First-principles data

TASK on r2SCAN+rVV10 geometries predicts that the W(110)/w-Al0.67Sc0.33N(0001)/W(110) capacitor in short circuit (8 cation planes thick, ordered alloy with zigzag chains of the rarer cation, bcc W strained to fit the film, abrupt single-domain model, with 1 N added for each outermost cation at its top interface, polarized toward the top interface) (remark: the same calculation in HSE06 missed its lab check) has a φBn at the interface where P points from the electrode into the film of 1.36 eV, a Schottky barrier for electrons ΦBn (P toward the contact) of 2.38 eV, a φBp at the interface where P points from the electrode into the film of 2.67 eV and a Schottky barrier for holes ΦBp (P toward the contact) of 1.65 eV.
HSE06 band edges on the r2SCAN+rVV10 line-up predicts that a shorted capacitor of polar (Pca21) Hf0.5Zr0.5O2 (001) between W(110) electrodes (8 cation planes thick, ordered alloy, bcc W strained to fit the film, single domain, polarization counted from cubic fluorite, with Ge in place of all the outermost cations at its top interface, polarized away from the top interface) (remark: this method missed its lab check; an interface reacted) has a φBn at the interface where P points from the electrode into the film of 3.14 eV, a Schottky barrier for electrons ΦBn (P toward the contact) of 2.48 eV, a φBp at the interface where P points from the electrode into the film of 2.66 eV and a Schottky barrier for holes ΦBp (P toward the contact) of 3.33 eV.
PBEsol on r2SCAN+rVV10 geometries predicts that the TiB2/o-ZrO2/TiB2 stack in short circuit ((001)-oriented Pca2_1 film, Ti-terminated (0001) electrodes) (8 cation layers thick, AlB2-type TiB2 strained to match the film, abrupt interfaces, single domain, polarization referenced to cubic fluorite) (remark: the same calculation in HSE06 missed its lab check; the film became distorted at an interface) has a φBn at the interface where P points from the electrode into the film of 0.65 eV, a Schottky barrier for electrons ΦBn (P toward the contact) of 0.33 eV, a φBp at the interface where P points from the electrode into the film of 3.19 eV and a Schottky barrier for holes ΦBp (P toward the contact) of 3.51 eV.
r2SCAN+rVV10 gives a shorted MIM capacitor with a monoclinic (P21/c) Hf0.5Zr0.5O2(001) dielectric and Rh(110) electrodes (8 cation planes thick, ordered alloy, clamped to the polar phase's lattice, twofold axis a along the polar phase's long axis, fcc Rh strained to fit the film, abrupt single-domain model) (remark: the same calculation in HSE06 missed its lab check) an electron barrier height averaged over both interfaces of 1.46 eV and a hole barrier height averaged over both interfaces of 2.88 eV.
PBEsol on r2SCAN+rVV10 geometries predicts that a KNbO3(001) thin-film capacitor (polar tetragonal P4mm phase) with Ir-terminated IrAl(001) electrodes at zero bias (short circuit) (16 cation planes thick, ending in NbO2 below and KO above, CsCl-type IrAl strained to fit the film, abrupt single-domain model, polarized toward the top interface, reached by spontaneous reversal from the opposite polarity) (remark: the same calculation in HSE06 missed its lab check; the electrode is strained by up to 6.1%; sensitive to the k-mesh; carriers spilled into the film in r2SCAN+rVV10, so barriers and fields reflect a pinned band edge, not the interface) has a φBn at the interface where P points from the electrode into the film of 0.04 eV, a Schottky barrier for electrons ΦBn (P toward the contact) of -0.32 eV, a φBp at the interface where P points from the electrode into the film of 1.51 eV and a Schottky barrier for holes ΦBp (P toward the contact) of 1.87 eV.
PBEsol with a finer k-mesh on r2SCAN+rVV10 geometries gives the Mo(110)/w-Zn0.67Mg0.33O(0001)/Mo(110) capacitor in short circuit (N = 8 cation planes, ordered supercell with zigzag chains of the less abundant cation, bcc Mo adapted to the film's in-plane lattice, single domain) (remark: the same calculation in HSE06 missed its lab check; the electrode is strained by up to 5.3%; an interface reacted; carriers spilled into the film in r2SCAN+rVV10, so barriers and fields reflect a pinned band edge, not the interface) a φBn at the interface where P points from the electrode into the film of -0.73 eV, a Schottky barrier for electrons ΦBn (P toward the contact) of -0.20 eV, a φBp at the interface where P points from the electrode into the film of 2.35 eV and a Schottky barrier for holes ΦBp (P toward the contact) of 1.81 eV.
TASK on r2SCAN+rVV10 geometries predicts that the short-circuited W(110)/Pca2_1-ZrO2(001)/W(110) heterostructure (8 cation planes thick, bcc W strained to fit the film, abrupt single-domain model, polarization counted from cubic fluorite, with 1/2 O removed for each outermost cation at its top interface, polarized away from the top interface) (remark: the same calculation in HSE06 missed its lab check) has a φBn at the interface where P points from the electrode into the film of 1.66 eV, a Schottky barrier for electrons ΦBn (P toward the contact) of 2.23 eV, a φBp at the interface where P points from the electrode into the film of 3.46 eV and a Schottky barrier for holes ΦBp (P toward the contact) of 2.89 eV.
RPBE on r2SCAN+rVV10 geometries predicts that the Al(001)/P4mm-BaTiO3(001)/Al(001) junction in short circuit (16 cation planes thick, ending in TiO2 below and BaO above, fcc Al strained to fit the film, started as one domain, polarized away from the top interface) (remark: the same calculation in HSE06 missed its lab check; an electrode reconstructed; carriers spilled into the film in r2SCAN+rVV10, so barriers and fields reflect a pinned band edge, not the interface) has a φBn at the interface where P points from the electrode into the film of -0.42 eV, a Schottky barrier for electrons ΦBn (P toward the contact) of -0.14 eV, a φBp at the interface where P points from the electrode into the film of 2.32 eV and a Schottky barrier for holes ΦBp (P toward the contact) of 2.03 eV.
PBEsol with a finer k-mesh on r2SCAN+rVV10 geometries gives the Ni(111)/w-Al0.75Y0.25N(0001)/Ni(111) capacitor in short circuit (8 cation layers thick, ordered alloy with minority cations in zigzag chains, fcc Ni strained to match the film, abrupt interfaces, single domain) (remark: the same calculation in HSE06 missed its lab check) a φBn at the interface where P points from the electrode into the film of 1.11 eV, a Schottky barrier for electrons ΦBn (P toward the contact) of 1.49 eV, a φBp at the interface where P points from the electrode into the film of 1.60 eV and a Schottky barrier for holes ΦBp (P toward the contact) of 1.22 eV.
LDA on r2SCAN+rVV10 geometries gives a shorted capacitor of polar (Pca21) Hf0.5Zr0.5O2 (111) between Ir(111) electrodes (6 cation planes thick, ordered alloy, fcc Ir strained to fit the film, abrupt single-domain model, polarization counted from cubic fluorite, with 1/2 H added for each outermost cation at its top interface, polarized toward the top interface) (remark: the same calculation in HSE06 missed its lab check) a φBn at the interface where P points from the electrode into the film of 1.75 eV, a Schottky barrier for electrons ΦBn (P toward the contact) of 1.66 eV, a φBp at the interface where P points from the electrode into the film of 2.23 eV and a Schottky barrier for holes ΦBp (P toward the contact) of 2.32 eV.
RPBE on r2SCAN+rVV10 geometries gives the short-circuited Mo(110)/Pca2_1-Hf0.5Zr0.5O2(001)/Mo(110) heterostructure (film of 8 cation layers, cation-ordered alloy, lattice-matched bcc Mo, sharp interfaces and one domain, cubic fluorite as the P = 0 reference, first metal plane of the top electrode made of Pt, P up, toward the top interface) (remark: the same calculation in HSE06 missed its lab check; an electrode reconstructed) a φBn at the interface where P points from the electrode into the film of 1.63 eV, a Schottky barrier for electrons ΦBn (P toward the contact) of 2.94 eV, a φBp at the interface where P points from the electrode into the film of 2.58 eV and a Schottky barrier for holes ΦBp (P toward the contact) of 1.26 eV.
PBEsol on r2SCAN+rVV10 geometries predicts that a tetragonal P42/nmc HfO2 (100) film sandwiched between Ir(110) electrodes under short-circuit conditions (8 cation planes, clamped to the polar-phase lattice, pseudocubic indexing, fourfold axis in-plane along the polar phase's long axis, fcc iridium electrodes lattice-matched to the film, ideally abrupt, monodomain) (remark: the same calculation in HSE06 missed its lab check) has an electron barrier height averaged over both interfaces of 1.88 eV and a hole barrier height averaged over both interfaces of 2.60 eV.